Simulation summary

DFT (r2SCAN) run on Cd3Zn5Se8 [Pmm2, No. 25], Cd(Zn) (q = 0) (site 1 of 5), supercell size: 32 atoms, reference: pure elements finished: formation energy = 0.21 eV
DFT (r2SCAN) run on Ga2SeS [R-3m], neutral S vacancy, 32-atom cell, from the pure elements (remark: doubtful: it includes the strain energy of another functional's geometry) finished: formation energy = 3.49 eV